First-principles data

crystal	method	remark	result
Bi (0001) on a LaCuO2 (01-12) substrate	r²SCAN+rVV10	this method failed a lab check: work of separation	work of interfacial separation 0.415 J m⁻²
R-3c TeO3(01-12) on F-43m BAs(110)	r²SCAN+rVV10	-	work of interfacial separation 2.61 J m⁻²; minimum interfacial distance 1.38 Å; interface dipole barrier 3.56 eV
P21/c La2Si2O7(001) on P42/mnm MgF2(101)	r²SCAN+rVV10	-	work of interfacial separation 1.20 J m⁻²; minimum interfacial distance 1.96 Å; interface dipole barrier -0.288 eV
Zr3GeO8 (001) on an InNbO4 (010) substrate	r²SCAN+rVV10	-	work of interfacial separation 2.30 J m⁻²; minimum interfacial distance 2.18 Å; interface dipole barrier 0.845 eV